DFT results

| Formula | Space group | Case | Method | Remark | Result |
|---|---|---|---|---|---|
| α-cristobalite SiO2(101) slab with single (Q3) silanols at a coverage of 4.9 nm⁻² | - | C atom (in C16H36MgN4; bonded to 3 H and C; C-C 1.52 Å; one of 8 alike) of reacted bis(N,N'-diisopropylacetamidinato)magnesium (turned into C16H36MgN4 (with H2 from the slab, on O)), coverage 0.61 per nm² | PBEsol ΔSCF on r²SCAN+rVV10 geometries | its lab check passed, but had no case like this; other products may be lower | C 1s core ionization energy (relative to the vacuum level of the surface with no adsorbate, calibrated using one experimental peak) 290.49 eV |
| ZnInGaO4 | R3m | Ag on Zn's site | hybrid DFT (HSE06) | - | lower end of the stable charge-state range -1 e |